Calculated properties

With r²SCAN, we obtain for La$_{2}$IrPd$_{3}$Ga$_{4}$ (No. 115) a states at the Fermi level of 0.64 per eV per atom. With r²SCAN, we obtain for TaNb$_{2}$Zn (No. 99) a states at the Fermi level of 0.83 per eV per atom. With r²SCAN, we obtain for Ti$_{5}$Rh$_{4}$Cu (No. 123) a states at the Fermi level of 0.98 per eV per atom. With r²SCAN, we obtain for Th$_{2}$CuSi$_{3}$ (No. 187) a states at the Fermi level of 0.37 per eV per atom.